{"formula": "TaNb2W", "sg": "P4/mmm", "xc": "r2SCAN", "volume [Å³/atom]": 17.4}
{"formula": "Ra2CeNbO6", "sg": "C2/m", "xc": "r2SCAN+U", "other spins edge below the valence band top [eV]": 3.05, "other spins edge above the conduction band bottom [eV]": 0.06}
{"formula": "Fe-Co-Ni-Ga compound FeCoNiGa", "sg": "F-43m", "xc": "r2SCAN", "states at the Fermi level [per eV per atom]": 0.45}
{"formula": "Gd3ZnO (gadolinium zinc oxide)", "sg": "Pm-3m", "xc": "r2SCAN", "field gradient Vzz (Gd) [×10²¹ V/m²]": -11.5, "field gradient's asymmetry (Gd)": 0.12, "quadrupole coupling size (Gd) [MHz]": 353, "highest NQR line (Gd) [MHz]": 177, "field gradient Vzz (Zn) [×10²¹ V/m²]": -0.44, "field gradient's asymmetry (Zn)": 0.00}